Task: estimate the LDA result for a neutral Rb vacancy in RbMg4P2As in P4/mmm, no. 123 (32 atoms per supercell, pure elements as reference) (remark: doubtful: it includes the strain energy of another functional's geometry).
Answer: E_form 3.1 eV

Q: What does r²SCAN give for a neutral C interstitial in Hf5Ge3N in P63/mcm (36-atom cell, from the pure elements)?
A: The E_form is 1.8 eV.

Task: estimate the r2SCAN+D3(BJ)+SOC result for a neutral Se vacancy (site 1 of 2) in Hf2NbSe2Te4 in P3m1, no. 156 (36 atoms per supercell, pure elements as reference) (remark: doubtful: it includes the strain energy of another functional's geometry).
Answer: E_form 4.4 eV

Q: What does HSE06 give for a neutral In vacancy in Ni6In2C in Fm-3m, no. 225 (36 atoms per supercell, pure elements as reference) (remark: doubtful: it includes the strain energy of another functional's geometry)?
A: The E_form is 2.4 eV.

Task: estimate the r2SCAN+D3(BJ)-ATM result for a neutral As vacancy in Na3AlAs2 in Ibam, no. 72 (48 atoms per supercell, pure elements as reference).
Answer: E_form 3.2 eV

Q: What does PBEsol give for a neutral Zn-on-Si antisite in Ni3ZnSi2 in P6/mmm, no. 191 (36 atoms per supercell, pure elements as reference)?
A: The E_form is 1.1 eV.

Q: What does r²SCAN give for a neutral Ge vacancy in Ba2ZrGeO6 in Fm-3m, no. 225 (40 atoms per supercell, pure elements as reference)?
A: The E_form is 11.8 eV.

Task: estimate the MACE-MPA-0 (machine-learned potential) result for a neutral Ni-on-Co antisite in ZrCoNiZn in F-43m, no. 216 (32 atoms per supercell, pure elements as reference).
Answer: E_form -0.3 eV

Task: estimate the MACE-MPA-0 (machine-learned potential) result for a neutral In vacancy in Ag9In2Ga in P4/mmm, no. 123 (24 atoms per supercell, pure elements as reference).
Answer: E_form 0.8 eV

Q: What does LDA give for a neutral Cu vacancy in Cu6SnO8 in Fm-3m, no. 225 (30 atoms per supercell, pure elements as reference) (remark: doubtful: it includes the strain energy of another functional's geometry)?
A: The E_form is 1.8 eV.

Q: What does r²SCAN give for a neutral Cs vacancy in Cs2V5O13 in I4mm (40-atom cell, from the pure elements)?
A: The E_form is 4.3 eV.

Task: estimate the r²SCAN result for a neutral W vacancy (site 1 of 4) in V5W11 in P4/mmm (32-atom cell, W-rich).
Answer: E_form 4.4 eV

Task: estimate the r2SCAN+D3(BJ)-ATM result for a neutral Cd vacancy (site 4 of 6) in Cd6STe5 in P3m1, no. 156 (36 atoms per supercell, pure elements as reference) (remark: doubtful: it includes the strain energy of another functional's geometry).
Answer: E_form 2.9 eV

Task: estimate the r2SCAN+rVV10 result for a neutral Fe-on-Ni antisite in FePtNi2 in P4/mmm, no. 123 (32 atoms per supercell, pure elements as reference) (remark: doubtful: it includes the strain energy of another functional's geometry).
Answer: E_form 0.0 eV

Task: estimate the WC result for a neutral Al-on-Ga antisite in PtGaAl4 in Fddd, no. 70 (24 atoms per supercell, pure elements as reference) (remark: doubtful: it includes the strain energy of another functional's geometry).
Answer: E_form 0.6 eV

Q: What does MS0 give for a neutral In vacancy in a sheet of InSb2Te4 (28 atoms per supercell, pure elements as reference) (remark: doubtful: it includes the strain energy of another functional's geometry)?
A: The E_form is 0.2 eV.